{"compound": "TaPd3", "space_group": "Pmmn", "method": "HSE06 hybrid DFT", "lowest zone-center optical phonon frequency (negative if imaginary) [cm⁻¹]": 92.34}
{"compound": "BaYZn2Ge2", "space_group": "P-3m1, trigonal", "method": "MACE-MPA-0 (machine-learned potential)", "lowest zone-center optical phonon frequency (negative if imaginary) [cm⁻¹]": 50.82}
{"compound": "ZrBiSe", "space_group": "Immm", "system": "on the lattice of ZrSbSe", "method": "DFT (PBEsol)", "computed bandgap [eV]": 0.0}
{"compound": "Mo2InGaO6", "space_group": "Pm, monoclinic", "method": "DFT (PBEsol)", "remark": "doubtful", "spin polarization around the Fermi energy [%]": 53.17}